- reaction cyclo[C(CH2CH3)CH2CH2CHCH]* → EtCpH* + H* on Al/Ru-terminated RuAl(110), EtCpH: 1-ethylcyclopentadiene: optB88-vdW//rev-vdW-DF2 (remark: the same calculation in rev-vdW-DF2 missed its lab check) activation barrier from the adsorbed reactant 0.27 eV
- reaction Rh(C2H4)2(Cp)* → Rh(cyclo[CCHCHCHCH])(C2H4)2* + H* on Rh(211) precovered with 7.3 CO per nm², periodic surface cell of 1.78 square nanometres: optB88-vdW//rev-vdW-DF2 (remark: the same calculation in rev-vdW-DF2 missed its lab check on clean surfaces' barriers; an adsorbate's ring lies on the surface, and has nearly left its metal; an adsorbed state may be short-lived) activation barrier from the adsorbed reactant 0.57 eV
- the reaction cyclo[C(CCH2)CCHCHCH]* → cyclo[CCCHCHCH]* + CH2C* on Co/Si-terminated CoSi2(110): rev-vdW-DF2 (remark: this method missed its lab check; the barrier may be too low, as DFT didn't follow the whole path) activation barrier from the adsorbed reactant 1.80 eV
- scission of surface-bound Zn(C2H5)2 into surface-bound Zn(C2H5) and C2H5 on Ru(0001) predosed with O to 9.8 atoms/nm², periodic surface cell of 1.02 square nanometres: r2SCAN+rVV10//rev-vdW-DF2 (remark: the same calculation in rev-vdW-DF2 missed its lab check on clean surfaces' barriers; it may split as it lands) activation barrier from the adsorbed reactant 0.02 eV
- splitting of CH2CO* into co-products CH2* and CO* on the (100) face of iridium: RPBE//rev-vdW-DF2 activation barrier from the adsorbed reactant 0.25 eV, energy of the transition state relative to the gas-phase reactant -1.10 eV